DFT results

Q: What does DFT-r2SCAN give for neutral Vac(Ag) in tetragonal Ag3InGa2Se6 in I-4 (Ag-rich)?
A: The formation enthalpy is 0.68 eV.

Q: What does r2SCAN+rVV10 give for neutral Vac(Se) in ε-indium monoselenide in P-6m2 (Se-rich)?
A: The formation enthalpy is 2.64 eV.

Task: estimate the DFT-r2SCAN result for a neutral O vacancy in Ti(CO3)2 in P21/c (O-rich).
Answer: formation enthalpy 4.36 eV

Task: estimate the r2SCAN+U result for a neutral O vacancy in TiV2O4 in Fd-3m (O-rich).
Answer: formation enthalpy 6.25 eV

Task: estimate the DFT-r2SCAN result for a neutral O vacancy in Sr6YRh(BO3)6 in R-3 (O-rich).
Answer: formation enthalpy 4.53 eV

Q: What does DFT-r2SCAN give for neutral Vac(N) in orthorhombic Ba2GeN in Pnma (N-rich)?
A: The formation enthalpy is 0.82 eV.

Task: estimate the r2SCAN+rVV10 result for neutral Vac(N) in orthorhombic Pr2MnN3 in Immm (N-rich).
Answer: formation enthalpy 0.77 eV

Task: estimate the DFT-r2SCAN result for neutral Vac(S) in orthorhombic PtGeS in Pca21 (S-rich).
Answer: formation enthalpy 3.35 eV

Task: estimate the DFT-r2SCAN result for a neutral C vacancy in V2CAs in P63/mmc (C-rich).
Answer: formation enthalpy 1.94 eV

Q: What does DFT-r2SCAN give for a neutral Nb vacancy in NbCoGe in Pnma (Nb-rich)?
A: The formation enthalpy is 2.77 eV.

Q: What does DFT-r2SCAN give for neutral Va(Co) in cubic VFeCoSi in F-43m (Co-rich)?
A: The formation enthalpy is 0.94 eV.

Task: estimate the r2SCAN+D4 result for neutral Vac(Se) in monoclinic HgGa2Se3 in P21/m (Se-rich).
Answer: formation enthalpy 1.34 eV

Task: estimate the r2SCAN+rVV10 result for neutral Vac(O) in trigonal BaAg2Mn(AsO4)2 in P-3 (O-rich).
Answer: formation enthalpy 2.31 eV

Task: estimate the DFT-HSE06 result for neutral Vac(O) in M'-type yttrium tantalate (O-rich).
Answer: formation enthalpy 6.06 eV

Q: What does DFT-r2SCAN give for neutral Vac(Se) in cubic CdSc2Se4 in Fd-3m (Se-rich)?
A: The formation enthalpy is 2.87 eV.

Q: What does DFT-r2SCAN give for a neutral Si vacancy in Na5Gd4Si4O16F in I-4 (Si-rich)?
A: The formation enthalpy is 12.79 eV.